Calculated properties

PBEsol run on Ti3PtO (I4/mcm) finished: bulk modulus = 205 GPa
PBEsol run on MgLu3Rh3ZnCu (#6) finished: volume = 17.8 Å³ per atom
r²SCAN run on FePt4 (10-11) (#166), 4.7 Å thick finished: work function = 5.50 eV
vdW-DF-cx run on MgRuCoSi (110) (#216), 6.2 Å thick finished: density of states within about 0.2 eV of the Fermi level = 1.097 states/eV per atom
PBEsol run on SrAg2Te2 (010) (#15), 8.8 Å thick finished: surface energy = 0.46 J/m²
HISS run on NaHgPS4 (I-4), (100) surface, 6.3 Å film finished: electron affinity = 2.98 eV
HISS run on Zr3PdNi3As4 (#6), neutral Pd antisite on the Ni site (PdNi) (11-fold site), supercell size: 33 atoms finished: density of states within about 0.4 eV of the Fermi level = 0.163 states/eV per atom
LDA run on Ruddlesden-Popper Sr2TiO4 (I4/mmm), (100) surface, 9.7 Å film (remark: doubtful: it includes the strain energy of another functional's geometry) finished: surface energy = 1.24 J/m²